Simulation summary

HISS gives indium interstitial close to the amorphous HfO$_{2}$/amorphous In$_{3}$GaZn$_{2}$O$_{8}$ interface (0.7 Å into the amorphous In3GaZn2O8 from interface 1, bonded to 5 O at charge +3, bonded to 1 Hf + 3 O + 1 Zn at charge +1, Fermi level at the VBM of amorphous In3GaZn2O8, against tetragonal In) (remark: one site in one model; a hybrid's energy for a metal is a doubtful reference; not checked against measurements) a formation energy of the defect with charge q = +3 of -7.04 eV, a formation energy of the defect with charge q = +2 of -3.58 eV and a formation energy of the defect with charge q = +1 of -1.22 eV.